Calculations on CoPdHf3Si4 (Cm) with HSE06 hybrid DFT yield an E_f of -0.73 eV/atom.

Calculations on Mg2NiCu (Fm-3m) with r2SCAN meta-GGA yield an a of 6.128 angstrom, a ρ of 4.932 g/cm^3, an average nearest-neighbour interatomic distance of 2.653 angstrom and a shortest interatomic distance d_min of 2.653 angstrom.

Calculations on Al4Co5RuTiW (Pmmm) with PBEsol+DMFT yield a largest long-lived d-shell local moment in the paramagnetic state of 0.362 μ_B, a maximum short-time (τ = 0) d-shell moment of 1.586 μ_B and a mass enhancement m*/m of 1.546.

Calculations on Ag2CdS2Se2Si (Fmm2) with DFT (PBEsol) yield an E_f of -0.39 eV/atom.

Calculations on a neutral nitrogen monovacancy in AuNSr6 (C2/m) (32-atom supercell) with HSE06 hybrid DFT yield a DOS within ~0.4 eV of EF of 0.652 states/eV per atom.

Calculations on CdHRb2Sb(010) (P2_1/m) (d_slab = 9.4 Å) with r²SCAN+SOC yield an electron affinity of 1.58 eV.

Calculations on Mo2S8TaV (P3m1) with rVV10 yield a highest spin magnetic moment among all atomic sites of 0.817 μ_B.

With r2SCAN meta-GGA, we obtain for selenium-site bromine (site 1 of 6) in a sheet of Mo4S4Se6W (1-in-12 replacement) (remark: doubtful) an IP of 4.70 eV.